{"compound": "Rb2S4Zn3", "space_group": "No. 72", "method": "DFT (r2SCAN)", "strongest infrared line [cm-1]": 194, "strongest infrared line's intensity [km/mol]": 487, "total infrared intensity [km/mol]": 2055, "highest polar longitudinal frequency [cm-1]": 330}
{"compound": "ZrSn2Se4", "space_group": "Pbam", "system": "electrons", "method": "HSE06 + SOC", "highest power factor over relaxation time (300 K) [×10¹⁰ W/(m K² s)]": 22, "highest power factor over relaxation time (600 K) [×10¹⁰ W/(m K² s)]": 35, "highest power factor over relaxation time (900 K) [×10¹⁰ W/(m K² s)]": 44}
{"compound": "ordered In0.75Ga0.25P", "space_group": "No. 215", "method": "HSE06 + SOC", "undoped Seebeck coefficient with scattering by density of states (900 K) [μV/K]": -834}
{"compound": "SrZrSi2O7", "space_group": "C2", "system": "at 300 K", "method": "DFT (r2SCAN)", "frequency below which heat is carried (50%) [cm-1]": 92, "frequency below which heat is carried (90%) [cm-1]": 337}